Calculated properties

compound & space group & case & functional & remark & result \\
\hline
beta-Si₃N₄ & - & neutral N vacancy (VN) (site 2 of 2), supercell size: 28 atoms & GGA-PBEsol & doubtful & total spin moment ms of the cell 0.470 Bohr magnetons; maximum local spin moment 0.064 Bohr magnetons \\
B3Al2P5 & Cm & Zn substituting for Al (site 1 of 2), 1 in 6 & LDA & doubtful & total spin moment ms of the cell 0.000 Bohr magnetons; maximum local spin moment 0.000 Bohr magnetons \\
rhombohedral InGaS₃ & #161 & neutral Ga vacancy (VGa), supercell size: 40 atoms & r²SCAN & doubtful & total spin moment ms of the cell 3 Bohr magnetons \\
Zr3GeO8 & I-42m & In substituting for Zr (8-fold site), 1 in 6 & HSE & doubtful & total spin moment ms of the cell 0.250 Bohr magnetons; maximum local spin moment 0.046 Bohr magnetons \\
monoclinic Na₂HCl & #12 & Se substituting for Cl (SeCl), +0.5% biaxial strain in the (101̄0) plane (cubic {211}), 1 in 9 substituted & GGA-PBEsol & - & total spin moment ms of the cell 1 Bohr magnetons; maximum local spin moment 0.328 Bohr magnetons \\
2H-SiC & P63mc & P substituting for C, 1 in 24 & SCAN & doubtful & total spin moment ms of the cell 0.407 Bohr magnetons; maximum local spin moment 0.006 Bohr magnetons \\
graphite (C) & P63/mmc & neutral C vacancy (site 1 of 2), 36-atom cell & LDA & doubtful: the moment doesn't fit the electron count, so bands are partly filled on this k-mesh & total spin moment ms of the cell 0.563 Bohr magnetons; maximum local spin moment 0.077 Bohr magnetons \\
omeiite (OsAs₂) & #58 & Co substituting for Os (CoOs), +0.5% (010) epitaxial strain, dopant fraction 1/8 & GGA-PBEsol & - & total spin moment ms of the cell 0.967 Bohr magnetons; maximum local spin moment 0.653 Bohr magnetons \\
rhombohedral ZnSiN₂ & #160 & neutral interstitial N (Nᵢ), supercell size: 28 atoms & RPBE+D3 & doubtful & total spin moment ms of the cell 0.245 Bohr magnetons; maximum local spin moment 0.014 Bohr magnetons \\
Lu2TaNbO8 & P2 & neutral Lu vacancy (site 1 of 2), 24-atom cell & r²SCAN & - & total spin moment ms of the cell 3.001 Bohr magnetons; maximum local spin moment 0.494 Bohr magnetons \\
tetragonal RbKBrI & #123 & neutral Br vacancy (VBr), supercell size: 32 atoms & GGA-PBEsol & doubtful: the moment doesn't fit the electron count, so bands are partly filled on this k-mesh & total spin moment ms of the cell 0.750 Bohr magnetons; maximum local spin moment 0.152 Bohr magnetons \\
trigonal CeOS & #156 & neutral S vacancy (VS) (site 3 of 3), supercell size: 36 atoms & r²SCAN & - & total spin moment ms of the cell 2 Bohr magnetons; maximum local spin moment 0.459 Bohr magnetons \\
Cu3In2AlO6 & P-3m1 & neutral Cu-on-Al antisite, 48-atom cell & GGA-PBEsol & doubtful: the moment doesn't fit the electron count, so bands are partly filled on this k-mesh & total spin moment ms of the cell 1.696 Bohr magnetons; maximum local spin moment 0.641 Bohr magnetons \\
trigonal WMoS₃Se & #156 & Bi substituting for S (BiS) (site 2 of 3), dopant: Bi, 8.33% & r2SCAN+rVV10 & - & total spin moment ms of the cell 1 Bohr magnetons; maximum local spin moment 0.229 Bohr magnetons \\
hexagonal Ge₃Si₃N₈ & #174 & O substituting for N (ON) (next to 3 Ge), 1 out of 16 & GGA-PBEsol & doubtful & total spin moment ms of the cell 0.332 Bohr magnetons; maximum local spin moment 0.034 Bohr magnetons \\
wolframite-type ZnWO₄ & - & neutral W vacancy (VW), supercell size: 24 atoms & GGA-PBEsol & - & total spin moment ms of the cell 6 Bohr magnetons \\